Computed values

[r²SCAN] Pd5Si2F2 (space group P-1): calculated band gap = 0.0 eV
[r2SCAN+rVV10] Mn7As3 (space group P63mc): calculated band gap = 0.0 eV
[r²SCAN] GaAgSiO5 (space group Pnnm): calculated band gap = 0.9 eV
[r²SCAN] Nb4Rh3B6 (space group Cc): calculated band gap = 0.0 eV
[r2SCAN+U] ScMg2ErO5 (space group P-1), spin polarization neglected (remark: 4f levels left out): calculated band gap = 3.8 eV
[G0W0 with spin-orbit coupling] SnBeTl2Te4 (space group I-42m): calculated band gap = 1.1 eV
[HSE06] KLaVWO6 (space group R-3): calculated band gap = 1.1 eV
[r2SCAN+U] Nb2TiO5 (space group P-1): calculated band gap = 0.5 eV
[HSE06] rock-salt CoO (space group Fm-3m): calculated band gap = 3.5 eV
[r2SCAN+rVV10] TaCrLiS3 (space group Cm): calculated band gap = 0.0 eV
[r2SCAN+U] TiGd3O6 (space group P21/c): calculated band gap = 1.4 eV
[r²SCAN] NbCu3O4 (space group I-42m): calculated band gap = 0.0 eV
[GW (G₀W₀@HSE06)] CdNa4O3 (space group Cc): calculated band gap = 3.6 eV
[HSE06] K8Sr2W4ReO20(AsO4) (space group P1): calculated band gap = 3.7 eV
[HSE06] RuBiO4 (space group C2): calculated band gap = 1.9 eV
[r²SCAN] W2InYN6 (space group P31m): calculated band gap = 0.0 eV